First-principles data

Q: What does r²SCAN give for Mn3Al5(101) surface in I4/mmm, tetragonal (terminated by half a layer of Al over Al and Mn)?
A: The work function is 4.39 eV.

Task: estimate the r²SCAN result for L21 Co2VAl(111) surface (terminated by half a layer of Co over V).
Answer: work function 4.35 eV

Task: estimate the r²SCAN result for the (010) surface of TiMnSi2 in Pbam (ending in half a plane of Mn over 2 Ti).
Answer: work function 3.83 eV

Task: estimate the r²SCAN result for W3MnB4(100) surface in Pmm2, orthorhombic (terminated by W2B2 over WMnB2).
Answer: work function 4.44 eV